compound  space group  case  method  remark  result
first intermediate in the aqueous cleavage of the Si-Si bond of Si(SiH3)(OH)2-SiH3 (a cluster model of silicon) by water (helped by F⁻)  -  3 further explicit waters, etchant at 1 mol/L, associative path; at this point: adduct  ωB97M-V/SMD//B3LYP-D4  -  WBI of the Si–Si bond to the leaving group 0.88; IAO charge on the central Si atom 1.18 e; IAO-derived partial atomic charge on the Si being displaced 0.27 e
2H-molybdenum disulphide  #194  Ru dopant on a Mo site (Ru_Mo)  r²SCAN+rVV10 with HSE06 band edges  less sure for a partly filled d or f shell; a lower state may be missing  charge-state transition level (0/-1) referenced to the VBM 1.27 eV; charge-state transition level (0/-1) under the CBM 0.20 eV
(100) surface of Si₀.₅Ge₀.₅ in the 2×1 reconstruction with one Cl at each end of every dimer  -  etch step (*Ge)(*Si)(*SiCl)GeCl + HCl(g) → (*Ge)(*Si)GeCl2 + *SiHCl (HCl breaking the Ge-Si dimer bond), at the Ge that starts bonded to Cl at 2.16, Si at 2.41, Si at 2.47 and Ge at 2.44 Å, whose 2.47 Å bond breaks, 1.22 nm² cell  transition-state theory on HSE06-D3(BJ)//r²SCAN+rVV10  r2SCAN+rVV10 missed its lab check on barriers; a lower path may exist; one random arrangement of the alloy  log base 10 of the number of barrier crossings per second per open site from the gas at 25 °C and 1 Torr -26.0; log base 10 of the number of barrier crossings per second per open site from the gas at 250 °C and 1 Torr -13.5; log base 10 of the number of barrier crossings per second per open site from the gas at 600 °C and 1 Torr -6.7; base-10 logarithm of the first-order rate constant in s⁻¹ for reaction of the adsorbed reactant at 25 °C -19.6; base-10 logarithm of the first-order rate constant in s⁻¹ for reaction of the adsorbed reactant at 250 °C -6.2
organosilicate glass (SiCOH) with CH2 as a quarter of its bridges (modelled as Si32C16O48H32)  -  reaction Si-O + H2 → Si-H + H-O of one molecule with one Si-O bond, at one 1.62 Å bond picked for a low product, with the attacked Si bonded to 4 O, and the leaving O to 2 Si at an angle of 162° to the bond  r²SCAN on r²SCAN+rVV10 geometries  the same calculation in r2SCAN+rVV10 missed its lab check on reaction energies; the glass is a bond-switching model  reaction energy ΔE referenced to the isolated molecule and the bare glass, negative if favorable 0.90 eV
Al on Mo's site in a stack of amorphous Al2O3 between Mo(110) electrodes  -  interface 1, electrode-side interfacial plane, coordination 3 Al + 10 Mo, 8.9×10^13 cm^-2  DFT-PBEsol  one site in one model; only its sign was checked against measurements  Δφ_bn (positive if EWF rises) -0.18 eV
the gas-phase ion-pair formation e⁻ + BH(OtBu) → B(OtBu)⁺ (as loosely held pieces) + H⁻ + e⁻  -  -  PBE0-D3(BJ)//ωB97X-D3(BJ)  not checked against measurements  thermochemical reaction threshold ΔE(0 K) 9.91 eV
bare W(110) slab  -  MoOCl4 adsorbed on a full inhibitor layer of acetylacetone (enol) (bound by Hacac → C5H7O2* + ½ H2; 2.7 per nm²), 10 Pa gas pressure, 1.48 nm² cell  transition-state theory on r²SCAN+rVV10  not checked against measurements; each molecule is taken to wait as the bound ion; the adsorbed precursor is ionized, so this holds only at about one per cell; with estimated vibrations  base-10 logarithm of the equilibrium fractional coverage of the intact adsorbate at 400 °C, without reactions -0.3
interstitial O in amorphous In-Ga-Zn-O with an In:Ga:Zn atomic ratio of 2:3:1  -  at a site where it rests at charge 0 as a peroxide ion, with O bonded to Ga at 1.95 Å, In at 2.11 Å, and O bonded to Ga at 2.09 Å, In at 2.17 Å, In at 2.27 Å  DFT-HSE06  a learned potential made the glass; not checked against measurements, and a related check on crystals missed; a single hole may be bound too weakly; one site in one model; a lower form of another sort isn't counted  charge-state transition level (0/-1) under the CBM 0.56 eV; charge-state transition level (-1/-2) under the CBM 1.78 eV; charge-state transition level (0/-1) referenced to the VBM 2.17 eV; charge-state transition level (-1/-2) referenced to the VBM 0.95 eV
binding of the C₅H₈NO₂⁻ anion to [Co(H₂O)₆]²⁺ yielding [Co(C₅H₈NO₂)(H₂O)₄]⁺ + 2 H₂O in water  -  ligand, in any protonation state: L-prolinate  r²SCAN-D4/SMD//B3LYP-D4 with 12 explicit outer waters  the same calculation in ωB97M-V/SMD missed its lab check; the method's mean absolute error on like measurements is 1.9 log units  log stability constant (log₁₀ K) at 25 °C 9.2
gaseous SiMe3(CH2Ph)  -  name: (benzyl)trimethylsilane  binary-encounter-Bethe (BEB) theory on Hartree-Fock orbitals with an ωB97M-V threshold  not checked against measurements  Maxwellian electron-impact ionization rate coefficient at T_e = 2 eV 8.2e-16 m³/s; Maxwellian electron-impact ionization rate coefficient at T_e = 3 eV 5.8e-15 m³/s; Maxwellian electron-impact ionization rate coefficient at T_e = 5 eV 3.6e-14 m³/s; Maxwellian electron-impact ionization rate coefficient at T_e = 10 eV 1.8e-13 m³/s
gas-phase ligand-exchange reaction SiHCl₃ + AlH₃ → SiH₂Cl₂ + AlH₂Cl  -  -  transition-state theory with Eckart tunneling on CCSD(T)//ωB97X-D3(BJ)  not checked against measurements; overstated, as the saddle lies below the reactants  log10 k at 100 °C (high-pressure limit, k in cm³ molecule⁻¹ s⁻¹) -15.1; log10 k at 200 °C (high-pressure limit, k in cm³ molecule⁻¹ s⁻¹) -14.7; log10 k at 300 °C (high-pressure limit, k in cm³ molecule⁻¹ s⁻¹) -14.5; log10 k at 400 °C (high-pressure limit, k in cm³ molecule⁻¹ s⁻¹) -14.3
4H-SiC  P63mc  Ni on Si's site, on the hexagonal site of Si, net spin 1 μB at charge +1 and 2 μB at charge 0  DFT-HSE06  from an extrapolated curve; such barriers missed their lab check, and real ones can be far lower  ΔE_b for hole capture, q = 0 (classical, from potential energy curves along the configuration coordinate) 0.02 eV